Simulation summary

[DFT-r2SCAN] ordered Hf0.5Zr0.5O2 (Pc, No. 7), pair made of an O vacancy defect and F incorporated on the O sublattice, chemically ordered alloy: metastable transition level above valence band (0/-1) = 4.30 eV, metastable transition level above valence band (-1/-2) = 4.28 eV, metastable transition level above valence band (-2/-3) = 4.29 eV
[r²SCAN+rVV10 on a learned potential's paths] BaLa3Se4 (P63/mmc), Ba migration by the interstitial mechanism, path: the easiest that leads in all three directions: migration barrier in all three directions = 1.93 eV
[DFT-HSE06] hafnium nickel antimonide (Hf3Ni4Sb4) (I-42m, No. 121), (101) facet, Sb termination above Ni, from the bulk band edges: ionization energy = 4.90 eV
[DFT-r2SCAN] 2H-moly disulfide (P63/mmc, No. 194), pair made of W incorporated on the Mo sublattice and O incorporated on the S sublattice: lowest energy found relative to the nearest pair (charge 0, 3.98 Å apart) = 0.06 eV, lowest energy found relative to the nearest pair (charge 0, 4.61 Å apart) = 0.06 eV, lowest energy found relative to the nearest pair (charge 0, 5.08 Å apart) = 0.07 eV
[r²SCAN with HSE06 band edges] clinosafflorite (cobalt diarsenide), S incorporated on the As sublattice, Wyckoff 4e, x = 0.16, y = 0.13, z = 0.83: transition level above valence band (+1/0) = 0.27 eV, transition level below conduction band (+1/0) = 0.01 eV
[DFT-HSE06] α-quartz SiO2 (P3221), Mg on Si's site next to Zr on Si's site: binding energy (positive if they attract) (Mg_Si(-2) + Zr_Si(0) → Mg_Si–Zr_Si(-2)) = -0.01 eV
[DFT-HSE06] barium zinc oxide (P3121, No. 152), (10-10) facet, O termination above Ba, from the bulk band edges: ionization energy = 5.20 eV
[r²SCAN with HSE06 band edges] Ag2SiSe3 (P21/c, No. 14), N incorporated on the Se sublattice, Wyck. 4e, frac. coords 0.34 0.18 0.02, defect's lowest-energy growth limit: formation energy with Fermi level in mid gap = 1.61 eV